Computed values

monoclinic Ag3Pd6Te (space group No. 10) / r2SCAN meta-GGA / bulk modulus K 140 GPa
monoclinic AgGaHg2Se4 (space group No. 8) / r2SCAN+rVV10 / volume per atom 27 Å^3/atom
cubic Th2C3 (dithorium tricarbide) (space group No. 220) / r2SCAN meta-GGA / electrical resistivity at 300 K 128 μΩ-cm
CaGa2Te4 (space group I422), (310) surface / r2SCAN+rVV10 / surface formation energy 0.5 J/m2